| Crystal | Functional | Result |
|---|---|---|
| Ge2ON2(010) [Cmc21]/Al2O3(01-12) [R-3c] interface | r²SCAN+rVV10 with HSE06 band edges | VBM of Ge2ON2 relative to Al2O3 1.02 eV; CBM of Ge2ON2 relative to Al2O3 -2.72 eV |
| InGaN2(100) [Pmc21] [wurtzite (11-20)]/InGaP2(001) [P-4m2] [zincblende (100)] interface | r²SCAN+rVV10 with HSE06 band edges | VBM of InGaN2 relative to InGaP2 -0.320 eV; CBM of InGaN2 relative to InGaP2 -0.506 eV |